When an O vacancy holding one H in amorphous In2O3 (in cells of 150 atoms) (mean over sites) is calculated with DD-PBE0 + transition-state theory with r2SCAN prefactors (remark: a learned potential made the glass; not checked against measurements; in r2SCAN it would probably ionise first at most sites), the log10 rate constant (s⁻¹) at 100 °C for M–H → M′–H transfer over the lowest barrier, q = +1 is -3.7, the log10 rate constant (s⁻¹) at 250 °C for M–H → M′–H transfer over the lowest barrier, q = +1 is 1.1 and the log10 rate constant (s⁻¹) at 400 °C for M–H → M′–H transfer over the lowest barrier, q = +1 is 3.8.